Calculated properties

formula & symmetry & system & method & remark & result \\
\hline
BiTeI & P63mc & sheet, 2 layers & rVV10 & doubtful & ionization energy 5.23 eV \\
AlIn₅P₆ & Pm, No. 6 & - & GGA-PBE & - & cell parameter a 7.203 Å; lattice constant b 4.157 Å; lattice parameter c 10.18 Å \\